Computed values

compound & case & method & remark & Bader charge on the reacting Sn atom in the transition state [e] & Bader charge on the reacting H atom in the transition state [e] \\
\hline
hydroxylated rutile SnO2(110) with 4.7 terminal OH and 4.7 μ-OH per nm² & reaction OH* + AcOH → OAc* + H2O (surface group's replacement), cell cross-section 1.29 nm² parallel to the surface & r2SCAN+rVV10 & sensitive to the slab's thickness & 2.60 & 0.64 \\